At the r²SCAN level, zincblende TiN(331) shows a surface energy of 1.83 J/m².
According to r²SCAN, K2SrRu2O7(001) [No. 139] has a surface energy of 0.20 J/m².